DFT results

| Crystal | Space group | Functional | Remark | B0 [GPa] |
|---|---|---|---|---|
| Hg4SSe2Te | Cmmm | DFT (r2SCAN) | - | 65 |
| Nb6BiSb | Pm-3 | PET-OMAD-S (machine-learned potential) | - | 163 |
| Al3P2As | P-4m2 | GFN1-xTB (tight binding) | - | 69 |
| Cu2Ga2SO3 | Cm | SevenNet-0 (machine-learned potential) | - | 85 |
| MgCd3S2TeSe | Cm | MACE-MPA-0+D3(BJ) (machine-learned potential) | - | 49 |
| Zr8Fe3Ni | P422 | EAM (force field) | doubtful: it relaxed to a cell whose proportions differ from the given one's by over 8% | 127 |
| Ba4SSe3 | P4/mmm | DFT (PBEsol) | - | 42 |
| HfAl2 | P6/mmm | DFT (r2SCAN) | - | 120 |
| VNb2C2 | R-3m | DFT (PBEsol) | - | 251 |
| HfPdAgCd | F-43m | DFT (PBEsol) | - | 142 |
| Zr4NiSi | I422 | DFT (PBEsol) | - | 123 |
| VNiGa2 | P4/mmm | hybrid DFT (HSE06) | - | 170 |